Simulation summary

Formula & Symmetry & System & Functional & Remark & Result & experiment \\
\hline
Ag2ZnSnTe4 & I-4 & (213) surface & r2SCAN & may be polar & surface energy 0.36 J/m² & - \\
VZn$_2$O$_4$ (001) & P4$_1$22, #91 & slab: large & r2SCAN & - & adsorption energy of H by r2SCAN -0.46 eV; adsorption energy of N by r2SCAN 2.82 eV; adsorption energy of H less that of N by r2SCAN -3.283 eV & - \\
Ca$_3$N$_2$ & C2/m, #12 & - & r2SCAN & - & volume 17.1 Å³ per atom & - \\
Ta3MnRu4 & P4/mmm & (100) surface & r2SCAN & on the TaMnRu2 side of (100), O next to Ta, H to Mn, Ru and Ta & energy of H2O's fragments side by side in r2SCAN -2.30 eV & - \\
CdPtCa & Pnma, #62 & - & r2SCAN & - & bulk modulus 77 GPa & - \\
Zr$_3$N (10$\bar{1}$0) & R$\bar{3}$c, #167 & - & r2SCAN & - & surface energy 2.04 J/m² & - \\
As$_2$Te$_2$S & R$\bar{3}$m, #166 & - & r2SCAN+rVV10 & - & density 5.66 g/cm³; energy above competing phases 31 meV/atom; cohesive energy 2.88 eV/atom & - \\
Cu$_2$CaSi & P2$_1$/c, #14 & - & r2SCAN & - & density 4.89 g/cm³; energy above competing phases 33 meV/atom; cohesive energy 3.95 eV/atom; states at Fermi level 0.21 per eV per atom & - \\
Ti$_3$Ba$_3$O$_8$ & C2/m, #12 & - & r2SCAN+rVV10 & - & volume 13.8 Å³ per atom & - \\
Ba2Sb2O7 & Imma & - & r2SCAN+rVV10 & - & magnetic moment 0.00 μB per atom & - \\
Ag$_{32}$IrSc$_{31}$ & Im$\bar{3}$m, #229 & - & r2SCAN & - & bulk modulus 88 GPa & - \\
MoThSi$_2$ & Pnma, #62 & - & r2SCAN+rVV10 & - & magnetic moment 0.00 μB per atom & - \\
YAgSb2 & P4/nmm & (001) surface & r2SCAN & - & surface energy 0.70 J/m² & - \\
GaIn$_2$BiS$_6$ & P2$_1$/m, #11 & beryllium at an interstitial site & the study of a defect in DD-RSH-CAM (with r2SCAN+rVV10's lattice and size correction) & - & defect's donor level by DD-RSH-CAM, below the conduction-band bottom 0.95 eV; defect's deepest level by DD-RSH-CAM, from the nearer band edge 0.95 eV & - \\
3R-CuYO$_2$ & - & - & HSE06 & - & computed least direct gap 4.02 eV; computed band gap with spin-orbit coupling 3.90 eV & CuYO2 (phase not stated): optical gap = 3.5 eV \\
Ti$_2$MgO$_4$ & R3m, #160 & - & r2SCAN & - & volume 10.9 Å³ per atom & - \\
wolframite-type WMgO$_4$ & - & - & r2SCAN+rVV10 & - & density 6.98 g/cm³; energy above competing phases -110 meV/atom; cohesive energy 6.28 eV/atom & density = 6.89 g/cm³ \\
HgZn3Se4 & Pmn21 & Au on Hg's site & the study of a defect (r2SCAN+rVV10, along one configuration coordinate) & - & width of the defect's emission band at half its height, at 300 K 0.23 eV; defect's Huang-Rhys factor 7.6 & - \\
TiS & P-6m2 & - & r2SCAN+rVV10 & - & formation energy -1.70 eV per atom & TiS (P63/mmc): formation enthalpy = -65 kcal/mol, or -1.41 eV/atom (298 K) \\
Ni15ZnSi24 & P3m1 & (01-11) surface, no spin & r2SCAN & - & surface energy 1.65 J/m² & - \\
MnCd$_6$O$_8$ & Fm$\bar{3}$m, #225 & - & r2SCAN & - & formation energy -1.41 eV per atom & - \\
Sr2MnAs2 & Ibam & - & r2SCAN+rVV10 & - & magnetic moment 0.00 μB per atom & - \\
Hf4Bi3Te & Pmmn & (001) surface & RPBE & - & adsorption energy of O by RPBE -1.153 eV & - \\
CoLa$_3$ & Pnma, #62 & - & r2SCAN & - & elongation of the equilibrium shape 1.14; flatness of the equilibrium shape 1.024; share of the equilibrium shape on its main form of face 32 %; mean surface energy of the equilibrium shape 0.75 J/m²; formation energy of a 5 nm particle 0.151 eV per atom; sphericity of the equilibrium shape 0.96 & - \\